Calculated properties

1. Ti3InO (space group Cmcm), at 9 GPa: r2SCAN V/N 14 Å3/atom
2. Pd3In (space group Pm-3m), -0.8% uniaxial strain along [111]: vdW-DF3-opt1 V/N 16 Å3/atom
3. Re4CrSi3 (space group I4/mcm): r2SCAN V/N 13 Å3/atom
4. CaMg5AlGa (space group C2/c): r2SCAN+D3(BJ)-ATM V/N 23 Å3/atom